Computed values

r²SCAN+rVV10 gives orthorhombic LiC(011) on rhombohedral Ga2O3(01-12) an ideal work of separation of 1.69 J m-2, a smallest cross-interface atomic separation of 1.83 Å and an interfacial dipole energy of -1.71 eV.

r²SCAN+rVV10 predicts that hexagonal YCu5(10-10) on hexagonal Ho(0001) has an ideal work of separation of 3.17 J m-2, a smallest cross-interface atomic separation of 2.65 Å and a contact potential of 0.99 eV.

r²SCAN+rVV10 gives tetragonal AgAlSe2(101) on orthorhombic Rh2S3(100) an ideal work of separation of 0.74 J m-2, a smallest cross-interface atomic separation of 2.51 Å and an interfacial dipole energy of 0.07 eV.

r²SCAN+rVV10 gives P63/mmc Hf(0001) on P63/mmc Hf3Al3C5(0001) an ideal work of separation of 3.53 J m-2, a smallest cross-interface atomic separation of 2.76 Å and a contact potential of 1.36 eV.

r²SCAN+rVV10 predicts that trigonal GeO2(10-10) on orthorhombic AlGaN2(100) [wurtzite (11-20)] has an ideal work of separation of 3.55 J m-2, a smallest cross-interface atomic separation of 1.82 Å and an interfacial dipole energy of 0.93 eV.

r²SCAN+rVV10 gives the Sr(111)/fluorite-structured ThO2(111) interface (remark: this method failed a lab check: a work of adhesion's change between two substrates) an ideal work of separation of 0.59 J m-2 and a work of adhesion (lesser of the work of separation and twice the metal surface energy) of 0.59 J m-2.

r²SCAN+rVV10 gives orthorhombic ZnSiN2(010) on tetragonal Zr3GeO8(001) an ideal work of separation of 3.00 J m-2, a smallest cross-interface atomic separation of 1.68 Å and an interfacial dipole energy of -0.28 eV.

r²SCAN+rVV10 predicts that P6/mmm MgB2(0001) on I4/mcm TiSb2(112) has an ideal work of separation of 2.23 J m-2, a smallest cross-interface atomic separation of 2.18 Å and a contact potential of 1.14 eV.

r²SCAN+rVV10 gives the CuAu(101)/TiO2(001) (anatase type) interface (remark: this method failed a lab check: a work of adhesion's change between two substrates) an ideal work of separation of 0.84 J m-2, a work of adhesion (lesser of the work of separation and twice the metal surface energy) of 0.84 J m-2 and a Young–Dupré contact angle of 114 degrees.

r²SCAN+rVV10 predicts that cubic LaPt2(111) on cubic Ir(111) has an ideal work of separation of 3.81 J m-2, a smallest cross-interface atomic separation of 2.72 Å and a contact potential of -1.67 eV.

r²SCAN+rVV10 predicts that monoclinic Ir4Si5(100) on cubic TaC(100) has an ideal work of separation of 2.27 J m-2, a smallest cross-interface atomic separation of 1.88 Å and a contact potential of 1.14 eV.

r²SCAN+rVV10 predicts that ferroelectric orthorhombic ZrO2(100) on orthorhombic Si2N2O(110) has an ideal work of separation of 2.73 J m-2, a smallest cross-interface atomic separation of 1.66 Å and an interfacial dipole energy of -0.63 eV.